Ag$_6$YCa (C2/m) by r²SCAN => nearest neighbours (Ag–Ag) 3.01 Å, nearest neighbours (Ca–Ag) 3.02 Å, nearest neighbours (Y–Ag) 3.02 Å
C$_{14}$H$_{13}$N$_3$O$_4$S (P-1) by r²SCAN+rVV10 => nearest neighbours (H–N) 1.03 Å, nearest neighbours (C–H) 1.08 Å, nearest neighbours (O–N) 1.22 Å, nearest neighbours (C–N) 1.29 Å, nearest neighbours (C–C) 1.38 Å, nearest neighbours (O–S) 1.43 Å
PS$_3$F (Pc) by r²SCAN+rVV10 => nearest neighbours (P–F) 1.57 Å, nearest neighbours (P–S) 1.90 Å, nearest neighbours (S–S) 2.06 Å
LaSi$_5$ (C2/m) by r²SCAN => nearest neighbours (Si–Si) 2.33 Å, nearest neighbours (La–Si) 3.11 Å
Ga$_2$Cu$_9$Sr$_3$ (Immm) by r²SCAN => nearest neighbours (Cu–Cu) 2.46 Å, nearest neighbours (Cu–Ga) 2.47 Å, nearest neighbours (Sr–Cu) 2.93 Å
Ba2NpVO6 (C2/m) by r²SCAN+U => nearest neighbours (V–O) 2.00 Å, nearest neighbours (Np–O) 2.08 Å, nearest neighbours (Ba–O) 2.92 Å
GdCu2ScO4 (P-3m1) by r²SCAN => nearest neighbours (Cu–O) 1.81 Å, nearest neighbours (Sc–O) 2.18 Å, nearest neighbours (Gd–O) 2.27 Å
CeMg2Si2 (P4/mmm) by r²SCAN => nearest neighbours (Si–Si) 2.30 Å, nearest neighbours (Mg–Si) 2.76 Å, nearest neighbours (Ce–Si) 3.21 Å
ReLiNaF$_6$ (P-31c) by r²SCAN => nearest neighbours (Re–F) 1.96 Å, nearest neighbours (Li–F) 2.03 Å, nearest neighbours (Na–F) 2.30 Å
Bi$_2$InCdRb (I-4m2) by r²SCAN+rVV10 => nearest neighbours (Cd–Bi) 3.02 Å, nearest neighbours (In–Bi) 3.02 Å, nearest neighbours (Rb–Bi) 3.87 Å
BaRb$_6$I$_8$ (Fm-3m) by r²SCAN+rVV10 => nearest neighbours (Ba–I) 3.44 Å, nearest neighbours (Rb–I) 3.65 Å
RbBiCu2F8 (I422) by r²SCAN => nearest neighbours (Cu–F) 1.89 Å, nearest neighbours (Bi–F) 2.37 Å, nearest neighbours (Rb–F) 2.76 Å